DFT results

Te4AsP3Se2 (Cm)
functional: PET-OMAD-S+D3(BJ) (machine-learned potential)
remark: doubtful: the cell and its end members may not have kept one structure
energy of mixing from Te2As2Se and Te2P2Se in the R-3m structure: 6.758 meV/atom